Crystal & Space group & Method & Result \\
\hline
Ag2Br6KMn & P1, No. 1 & r2SCAN+U+rVV10 & electron m* at 4° relative to [110] 1.6 m0; electron m* at 22° relative to [1−10] 20 m0; conduction-band effective mass at 19° from the c axis 39 m0 \\
Br6Nd4S3 & C2/c, No. 15 & r2SCAN+rVV10 & m_e* along b 2.0 m0; electron mass 9° off the ab-plane normal 2.1 m0; m_e* at 9° from a 3.8 m0 \\
MnNbO6V & Pca21, No. 29 & r2SCAN+U & electron effective mass along [100] 2.6 m0; electron effective mass along [001] 2.9 m0 \\
C8H7BrO3 & C2/c, No. 15 & r2SCAN+rVV10 & electron mass 23° off the ab-plane normal 4.6 m0; m_e* along b 23 m0; electron effective mass along [10−1] 44 m0 \\
AsCaO5Sc & C2/c, No. 15 & r²SCAN & conduction-band effective mass at 12° from the c axis 0.61 m0; effective electron mass m*_e (⊥ to that direction) 0.50 m0 \\
monoclinic tricalcium silicate & Cm, No. 8 & r²SCAN & conduction-band effective mass at 13° from the c axis 0.51 m0; m_e* along b 0.53 m0; effective mass of electrons at an angle of 13° to the normal of the (100) plane 0.54 m0 \\
C20H16Br2CuN8O8 & P-1 & r2SCAN+rVV10 & electron m* at 9° relative to [101] 48 m0 \\
CdMoNpO6 & P42nm, No. 102 & r²SCAN & m_n* parallel to the (001) plane 8.0 m0; electron effective mass along [001] 1.4 m0 \\
KPSn & R3m, No. 160 & r2SCAN+rVV10 & m_n* parallel to the (001) plane 0.29 m0; electron effective mass along [001] 0.62 m0 \\
CaLaMnO6Ru & Pc, No. 7 & r2SCAN+U & electron mass 18° off the ab-plane normal 0.48 m0; m_e* along b 0.90 m0; m_e* at 18° from a 3.3 m0 \\
LuBiO3 & C2/c & r²SCAN & electron m* at 8° relative to [10−1] 0.45 m0; m_e* along b 0.71 m0; electron m* at 7° relative to [101] 0.93 m0 \\
BaIrSbO6 & P312 & r²SCAN & m_n* parallel to the (001) plane 20 m0 \\